Computed values

Formula & Space group & Method & Result \\
\hline
Ir3ZrY2 & P-3m1 & GGA-PBEsol & E_f -0.7 eV per atom \\
AgIn2Sb & Cm & PET-OMAD-S (machine-learned potential) & E_f 0.1 eV per atom \\
InCdIr4Sr4Si2 & I4mm & PET-MAD-S 1.6 (machine-learned potential) & E_f -0.5 eV per atom \\
Al4CuIr3 & P4/mmm & GGA-PBEsol & lowest zone-centre optic mode frequency (negative when imaginary) 74.87 cm-1 \\